[r2SCAN+rVV10 shifted to the HSE06 gap] monoclinic SrUBr6 (space group C2/c, No. 15): refractive index at 589 nm (at 34° from c) = 1.77, refractive index at 589 nm (at 22° from a) = 1.79, refractive index at 589 nm (along b) = 1.80
[DFT (r2SCAN)] tetragonal Ta4NiSi (space group P4/mcc, No. 124): elastic constant (C11) = 387 GPa, elastic constant (C12) = 153 GPa, elastic constant (C13) = 139 GPa, elastic constant (C33) = 422 GPa, elastic constant (C44) = 140 GPa, elastic constant (C66) = 138 GPa
[DFT (r2SCAN)] monoclinic ScCmGe2O7 (space group C2, No. 5): sizes of spin moments (with spin-orbit coupling, Cm) = 6.19 μB, net spin moment (with spin-orbit coupling) = 6.83 μB per formula unit
[r2SCAN+U+rVV10] C5H6MnN2O6 (space group P21/c): electron mass (at 6° from the normal to the bc plane) = 10 m_e, electron mass (along b) = 12 m_e
[DFT (r2SCAN)] tetragonal ScMgTl2 (space group P4/mmm, No. 123): field gradient Vzz (Sc) = -0.51 ×10²¹ V/m², field gradient's asymmetry (Sc) = 0.00, quadrupole coupling size (Sc) = 2.72 MHz, highest NQR line (Sc) = 0.583 MHz, field gradient Vzz (Mg) = 0.71 ×10²¹ V/m², field gradient's asymmetry (Mg) = 0.00
[DFT (r2SCAN)] tetragonal Sc4TiAs5 (space group I4/m, No. 87): energy of formation = -1.5 eV per atom
[DFT (r2SCAN)] Ti8AlBi2 (space group C2/m): energy of formation = -0.2 eV per atom
[DFT (r2SCAN)] monoclinic Li2ScTiS4 (space group P2/m, No. 10): volume = 17 Å³ per atom
[DFT (r2SCAN)] Pd2InTe (space group P21/c): states at the Fermi level = 0.28 per eV per atom
[DFT (r2SCAN)] α-Ta5Si3 (space group I4/mcm): interband ε2 (0.5 eV) = 67, interband ε2 (0.75 eV) = 46, interband ε2 (1 eV) = 35, interband ε2 (1.25 eV) = 32, interband ε2 (1.5 eV) = 25, interband ε2 (2 eV) = 20
[DFT (r2SCAN)] monoclinic V2Ni6Ir (space group C2/m, No. 12): net moment = 0.0 μB per atom
[DFT (r2SCAN)] hexagonal Mg3Pt3In2 (space group P63/mcm, No. 193): electrons per atom (filled shells, Pt 5d) = 9.3, band centre from the Fermi level (filled shells, Pt 5d) = -3.21 eV, electrons per atom (filled shells, In 5s) = 1.2, band centre from the Fermi level (filled shells, In 5s) = -6.56 eV, electrons per atom (filled shells, In 5p) = 2.5, band centre from the Fermi level (filled shells, In 5p) = -4.11 eV
[DFT (r2SCAN)] triclinic calcium pyrosulfate (space group P-1, No. 2): bulk over shear modulus = 2.10, longitudinal sound speed = 4.10 km/s, transverse sound speed = 2.21 km/s, mean sound speed = 2.47 km/s, Debye temperature = 287 K, minimum lattice thermal conductivity = 0.72 W/(m K)
[r2SCAN+rVV10] trigonal CsAgCeBr6 (space group P-31c, No. 163): energy above hull = 62 meV/atom, cohesive energy = 3.43 eV/atom, density = 3.95 g/cm³
[r2SCAN+U] triclinic Rb2WClF6 (space group P1, No. 1): distance to the next valence band of its spin = 0.26 eV, distance to the valence top of the other spin = 0.26 eV
[DFT (r2SCAN)] Pd14AuTe (space group Amm2): mean Bader basin volume (Pd) = 15.3 Å³, mean Bader basin volume (Au) = 17.0 Å³, mean Bader basin volume (Te) = 17.5 Å³